According to r²SCAN, the Pb_{In} defect in a sheet of InGaSe2 (1 in 8) has a total spin magnetic moment of the cell of 1 μB and a maximum spin magnetic moment on a single atom of 0.146 μB.
At the r2SCAN+D3(BJ)-ATM level, the Ge_{N} defect (site 2 of 6) in InScN2 [Cm] (1 in 18) shows a total spin magnetic moment of the cell of 1 μB and a maximum spin magnetic moment on a single atom of 0.182 μB.
According to PBEsol, the neutral Mg_{In} defect in MgCdIn4O8 [F-43m] (28-atom cell) has a total spin magnetic moment of the cell of 0.999 μB and a maximum spin magnetic moment on a single atom of 0.136 μB.
At the PBEsol level, the N_{O} defect (next to 3 Cd and 1 Zn) in CdZnO2 [P3m1] (under -2.4% of biaxial strain in the (0001) plane (on the ordered crystal's own axes), 12.5% N) (remark: doubtful) shows a total spin magnetic moment of the cell of 1.031 μB and a maximum spin magnetic moment on a single atom of 0.465 μB.
At the LDA level, the neutral Zn_{Se} defect (site 2 of 5) in Cd5ZnSSe5 [P3m1] (36-atom cell) (remark: doubtful: the moment doesn't fit the electron count, so bands are partly filled on this k-mesh) shows a total spin magnetic moment of the cell of 1.001 μB and a maximum spin magnetic moment on a single atom of 0.128 μB.
At the optB88-vdW level, a neutral F interstitial in GaSe [P-6m2] (32-atom cell) (remark: doubtful) shows a total spin magnetic moment of the cell of 0.222 μB and a maximum spin magnetic moment on a single atom of 0.023 μB.
According to AM05, the neutral V_{Pb} defect in Pb2FeTaO6 [Fm-3m] (40-atom cell) (remark: not the ground state) has a total spin magnetic moment of the cell of 18 μB and a maximum spin magnetic moment on a single atom of 3.660 μB.
At the r²SCAN level, the neutral Sb_{i} defect in Al5P2As2Sb [Imm2] (30-atom cell) (remark: doubtful: the moment doesn't fit the electron count, so bands are partly filled on this k-mesh) shows a total spin magnetic moment of the cell of 0.559 μB and a maximum spin magnetic moment on a single atom of 0.062 μB.
According to rev-vdW-DF2, a neutral Cr vacancy (site 1 of 2) in CrCl3 [P3212] (24-atom cell) has a total spin magnetic moment of the cell of 12 μB and a maximum spin magnetic moment on a single atom of 2.819 μB.
According to PBEsol, the B_{Si} defect in Hf2SnSiO8 [I-4m2] (1 in 4) has a total spin magnetic moment of the cell of 0.999 μB and a maximum spin magnetic moment on a single atom of 0.105 μB.
According to PBE0, the Br_{Te} defect (site 1 of 4) in BiSbSeTe2 [Cm] (1 in 12) (remark: doubtful) has a total spin magnetic moment of the cell of 0.000 μB and a maximum spin magnetic moment on a single atom of 0.000 μB.
According to PBE, the neutral V_{O} defect (site 3 of 4) in TaNbP2O10 [P4mm] (28-atom cell) has a total spin magnetic moment of the cell of 2 μB.